First-principles data

Calculations on NaSnBi (P6_3mc) with PBEsol yield an energy of formation of -0.17 eV/atom.
With r2SCAN+D3(BJ), we obtain for WTiMo2S8 (Imm2) (+1.6% uniaxial strain along [001]) a lattice constant a of 3.182 Å, a lattice constant b of 24.32 Å, a lattice constant c of 5.669 Å, a density of 5.149 g/cm³, a mean distance to the nearest neighbour of 2.401 Å and a shortest distance from Mo to its first shell of neighbours of 2.405 Å.
Calculations on CH7F5N6O2S (P-1) (under an applied pressure of 2 GPa) with mBEEF yield a mean electron mass of 7.28 m_e.
With HSEsol, we obtain for TiMnPtZn (I-4m2) (remark: doubtful) a calculated band gap of 0.36 eV.
With N12, we obtain for LiSr2CuO4 (P4/mmm) an energy of formation of -1.84 eV/atom.
With PBEsol, we obtain for YSc2Hf3N6 (C2/m) (under biaxial strain of +3% in the (010) plane) a density of states within about 0.4 eV of the Fermi level of 0.250 states/eV per atom, an energy relative to the unstrained cell of 31.87 meV/atom and a mean in-plane stress, positive in tension of 14.07 GPa.
Calculations on Ag4Sn (C2/m) (under biaxial strain of +2.4% in the (100) plane) with MACE-MPA-0 (machine-learned potential) yield a volume of 19.4 Å³/atom.
With HSE06, we obtain for MoC (P-6m2) (constrained to the VC lattice) an elastic constant C33 of 1413 GPa, an elastic constant C44 of 403.7 GPa, a Poisson's ratio (Hill average) of 0.266, a longitudinal speed of sound in a polycrystal of 10.28 km/s, a transverse speed of sound in a polycrystal of 5.808 km/s and an elastic Debye temperature of 922.1 K. As measured, unstrained MoC (phase not stated) has a Poisson's ratio of 0.2038 (298 K, sample density 7.60 g/cm3, not fully dense) and a Debye temperature of 620 K.